Calculated properties

DFT-LDA gives the point defect Sr_{Ba} in Mg17Ba2 in R-3m (1 in 4) a density of states within about 0.4 eV of the Fermi level of 0.521 states/eV per atom.

GGA-PBEsol predicts that a neutral Si-on-Ni antisite (next to 1 Si and 7 V) in V3CoNi2Si3 in P3m1 (36-atom cell) has a density of states within about 0.4 eV of the Fermi level of 0.747 states/eV per atom.

OFR2 predicts that the point defect Ta_{In} in D019 InTi3 in P6_3/mmc (1 in 6) has a density of states within about 0.4 eV of the Fermi level of 1.165 states/eV per atom.

r2SCAN+SOC predicts that the point defect Sn_{Sb} (site 3 of 3) in CuPd3Sr2Sb4 in P-4m2 (1 in 16) has a density of states within about 0.4 eV of the Fermi level of 0.387 states/eV per atom.

DFT-LDA predicts that the point defect Nb_{Cu} in θ-CuAl2 (25% Nb) has a density of states within about 0.4 eV of the Fermi level of 0.430 states/eV per atom.

r2SCAN meta-GGA gives Sn3SiGe4 in Amm2 a density of states within about 0.4 eV of the Fermi level of 0.072 states/eV per atom.

r2SCAN meta-GGA gives a neutral Ca vacancy in CaPt3B in Pm (30-atom cell) a density of states within about 0.4 eV of the Fermi level of 0.360 states/eV per atom.

r2SCAN meta-GGA gives the neutral point defect V_{Sc} in Sn3CoIr2Sc3 in P-62m (27-atom cell) a density of states within about 0.4 eV of the Fermi level of 0.582 states/eV per atom, a spin polarisation near the Fermi level of -1.81 %, a net spin moment of the cell of 1.278 μB and a largest spin moment on one atom of 1.186 μB.